{"compound": "Au2CaSi", "space_group": "R-3m, #166", "method": "PBEsol", "density of states within about 0.2 eV of the Fermi energy [states/eV per atom]": 0.396, "mean Fermi speed [10⁵ m/s]": 8.035, "G_Hill [GPa]": 29.10, "Hill-averaged Young's modulus [GPa]": 77.13, "c11 [GPa]": 145.0, "c12 [GPa]": 60.23}
{"compound": "NbO4Tl3", "space_group": "Imm2, #44", "method": "HSE06", "calculated minimum direct energy gap [eV]": 3.837}